Simulation summary

A sheet of rhombohedral Sb2SSeTe [R3m, #160] (3 layers) was studied in PBE+D3(BJ) (remark: doubtful), where its electron affinity (EA) equals 4.49 eV. The (110) face of cubic AgNaO [F-43m, #216] (10.1 Å film) was studied in r2SCAN meta-GGA, where its electron affinity (EA) equals 3.45 eV. The (010) surface of Cd2ZnS2Se [Imm2] (18.2 Å film) was studied in DFT (PBEsol), where its electron affinity (EA) equals 4.46 eV. Within DFT (PBE), the (10-10) face of 4H-silicon carbide [P6_3mc, #186] (8.1 Å film, hydrogen-capped) is found to have an electron affinity (EA) of 2.27 eV. The (11-20) face of rhombohedral Al2PAs [R3m, #160] (6.0 Å film) was studied in DFT (PBE), where its electron affinity (EA) equals 5.08 eV. The (101) face of tetragonal bismuth oxysulfide [I4/mmm, #139] (11.1 Å film) was studied in DFT (PBE), where its electron affinity (EA) equals 3.07 eV. The (110) face of tetragonal AlScN2 [P4/mmm, #123] (15.0 Å film) was studied in r2SCAN+D3(BJ)-ATM, where its electron affinity (EA) equals 2.21 eV. Within DFT (PBE), a sheet of BiSbSeTe2 [R3m] (1 layer) is found to have an electron affinity (EA) of 4.37 eV. Within PBE0@PBE, the (010) face of orthorhombic Al3P2As [Imm2, #44] (11.8 Å film) is found to have an electron affinity (EA) of 3.96 eV. In experiments on TiO2 (anatase, I41/amd), the electron affinity is 4.1 eV (conduction band minimum relative to vacuum). Within DFT (PBE), the (110) face of anatase (titanium dioxide) (9.3 Å film) is found to have an electron affinity (EA) of 4.50 eV. Within PBE+D3(BJ), a sheet of rhombohedral W4SeS7 [R3m, #160] (2 layers) (remark: doubtful) is found to have an electron affinity (EA) of 4.02 eV. Within PBEsol+D3(BJ), a sheet of Sb2SeTe2 [R3m] (2 layers) (remark: doubtful) is found to have an electron affinity (EA) of 4.19 eV. The (11-20) face of trigonal AlInAsSb [P3m1, #156] (4.3 Å film) was studied in DFT-LDA, where its electron affinity (EA) equals 3.83 eV. Within HSE03, the (100) surface of Zn5S2Se2Te [Imm2] (4.0 Å film) is found to have an electron affinity (EA) of 2.96 eV. When GaAs (F-43m) is measured, the electron affinity is 4.07 eV (p-type). Within DFT (PBEsol), the (10-10) surface of wurtzite GaAs [P63mc] (3.5 Å film) is found to have an electron affinity (EA) of 3.59 eV. A sheet of ZrSSe [P-3m1] (4 layers) was studied in PBE+D3(BJ), where its electron affinity (EA) equals 5.81 eV. A (111) film of strontium fluoride (about 10 Å thick, with Cl for the outermost F) was studied in r2SCAN meta-GGA, where its electron affinity (EA) equals 3.13 eV. The (11-20) surface of In4NPAs2 [R3m] (4.1 Å film) was studied in DFT (PBEsol), where its electron affinity (EA) equals 3.81 eV. A sheet of orthorhombic Hf2CuLiSe5 [Cmcm, #63] (2 layers) was studied in DFT-LDA, where its electron affinity (EA) equals 4.56 eV. The (100) face of tetragonal SnSiO4 [I-4, #82] (10.5 Å film) was studied in r2SCAN meta-GGA, where its electron affinity (EA) equals 5.04 eV. The (010) surface of In2Al2PAs3 [Cm] (4.1 Å film) was studied in PBE0@PBE, where its electron affinity (EA) equals 3.08 eV. In the lab, the (110) surface of GaSb (F-43m) shows an electron affinity of 4.06 eV (single crystal, (110) face, photoelectric threshold minus gap). The (110) surface of zinc-blende GaSb [F-43m] (8.6 Å film) was studied in DFT-LDA, where its electron affinity (EA) equals 4.14 eV. The (110) face of tetragonal ZnSnMg2O4 [I4mm, #107] (10.9 Å film) was studied in DFT (PBEsol), where its electron affinity (EA) equals 2.91 eV. Within PBE+D3(BJ), a sheet of Bi2PCl2I [Pmn21] (1 layer) is found to have an electron affinity (EA) of 3.90 eV. The (001) surface of ZrGeO4 [I41/a] (5.3 Å film) was studied in HSE06 hybrid DFT, where its electron affinity (EA) equals 3.19 eV. Within DFT (PBEsol), the (100) face of orthorhombic ZnCdF4 [Cmmm, #65] (13.9 Å film) is found to have an electron affinity (EA) of 5.91 eV. Within TPSS, a sheet of PtSnSSe3 (remark: doubtful) is found to have an electron affinity (EA) of 4.77 eV. Within r2SCAN+rVV10, the (100) face of tetragonal Pb4TeSSe2 [I4/mmm, #139] (12.3 Å film) is found to have an electron affinity (EA) of 3.47 eV. Within DFT (PBE), the (100) face of orthorhombic AlGaInAs3 [Imm2, #44] (6.2 Å film) is found to have an electron affinity (EA) of 4.70 eV. Within rSCAN, a (001) film of calcium oxide (about 14 Å thick) is found to have an electron affinity (EA) of 0.91 eV. A sheet of monoclinic ReMoNbS6 [Cm, #8] (1 layer) was studied in PBE+D3(BJ), where its electron affinity (EA) equals 4.41 eV. Measurements on the (110) surface of InSb (F-43m) find an electron affinity of 4.59 eV (single crystal, (110) face, photoelectric threshold minus gap). Within DFT (PBE), the (110) face of indium antimonide-I (9.2 Å film) is found to have an electron affinity (EA) of 3.80 eV.